First-principles data

Compound & Space group & System & Functional & Remark & Result \\
\hline
a free-standing (011) film of 8 cation layers cut from polar orthorhombic (Pca21) HfO2 & - & polar axis c, with 1 HF taken up on each face per 37 Å² cell & r²SCAN+rVV10 & not checked against measurements; it may have no barrier to the lower form; only metastable & mean bond length of F bound to 1 cation (at the polarization's positive face) 1.92 Å; mean Bader charge of F bound to 1 cation (at the polarization's positive face) -0.71 e; mean bond length of oxygen with 3 cation neighbours on the positively polarised face 2.10 Å; mean Bader charge of 3-coordinate oxygen at the positively polarised face -1.30 e; ⟨d(M–OH)⟩ for μ_2-OH on the P+ face 2.20 Å; average QTAIM charge of OH with 2 cation neighbors at the surface with positive polarization charge -0.70 e \\
the reaction C2H5* + O* → CH3CH* + OH* on Ru(10-15) & - & - & harmonic transition-state theory on optB88-vdW//rev-vdW-DF2 & the same calculation in rev-vdW-DF2 missed its lab check on barriers & log10(k_f/s⁻¹) at 200 °C, per site at unit coverages -3.0; log10(k_f/s⁻¹) at 300 °C, per site at unit coverages -0.2; log10(k_f/s⁻¹) at 400 °C, per site at unit coverages 1.8; log10 of the reverse rate constant in s⁻¹ at 300 °C, per site at unit coverages 0.1 \\
β-Si3N4 & P6_3/m, No. 176 & Ir_Si, net spin moment: 1 μB for charge -4, 0 μB for charge -5 & DD-r²SCAN & an unsure charge correction & (4-/5-) charge transition level above the VBM 6.11 eV; (4-/5-) charge transition level below the CBM 0.84 eV \\
ordered Hf0.5Zr0.5O2 & Pc, No. 7 & Vac_O, polar orthorhombic phase, Hf and Zr in alternate (001) planes, charge +1, spin 1/2, on the O site with 1 Hf and 2 Zr at a mean 2.11 Å, about C1 symmetry, nucleus: O with 2 Zr at 2.11 to 2.36 Å and 2 Hf at 2.18 to 2.19 Å, 4.5 Å from the atom with the most spin & r²SCAN on HSE06 geometries & - & ¹⁷O quadrupolar coupling constant C_Q -0.95 MHz; spin-up minus spin-down electron count in the atom's Voronoi cell 0.060 electrons \\